First-principles data

| compound | case | theory | remark | electron affinity [eV] |
|---|---|---|---|---|
| ordered MoS1.5Se0.5 | freestanding sheet | MS2 | doubtful | 3.97 |
| Bi2SeTe2 | freestanding sheet | GGA-PBEsol | doubtful | 4.85 |
| VReSe2S2 | freestanding sheet, +1% in-plane uniaxial strain perpendicular to the shortest lattice vector | PW91 | doubtful | 4.30 |
| HfTiS6 | sheet, -1% biaxial strain in its plane | r2SCAN meta-GGA | doubtful | 5.20 |
| PtSSe | sheet, -1% biaxial strain in its plane | MS2 | doubtful | 4.71 |
| PbZrBr6 | freestanding sheet | r2SCAN meta-GGA | - | 4.22 |
| HfSe2 | sheet | r2SCAN meta-GGA | - | 4.91 |
| GeSe | freestanding sheet | r2SCAN meta-GGA | - | 3.27 |
| MoTe2 | freestanding sheet | RPBE | - | 3.78 |
| VReS4 | freestanding sheet, lattice fixed to that of MoReS4 | GGA-PBEsol | - | 4.52 |
| SnSe2 | freestanding sheet | GGA-PBEsol | - | 5.26 |
| ordered HfSe1.5S0.5 | freestanding sheet, uniaxial Δa/a0 = +0.8%, with a the shortest lattice vector | revTPSS | - | 5.07 |